First-principles data

1. trigonal Pt<sub>3</sub>Nb<sub>2</sub>S<sub>4</sub>Se<sub>6</sub> (P3m1, #156), on the lattice of V2Pt3S4Se6: rev-vdW-DF2 DOS near E<sub>F</sub> (about ±0.4 eV) 0.421 states/eV per atom
2. Hf5ZrSe8 (P1), +1% uniaxial strain along [001]: r2SCAN meta-GGA DOS near E<sub>F</sub> (about ±0.4 eV) 0.455 states/eV per atom, strain energy 0.771 meV per atom, σ (uniaxial, tension positive) 1.086 GPa